We ran DFT (PBE) on AuGeLu (space group P6₃mc) (uniaxial [0001] strain of +1%) and found that its mean transverse strain is -0.204 %.
We ran DFT (LDA) on CdMnS₂ (space group Cm) (uniaxial [100] strain of +2.4%, laterally clamped) and found that its net moment is 0.00 μB per atom.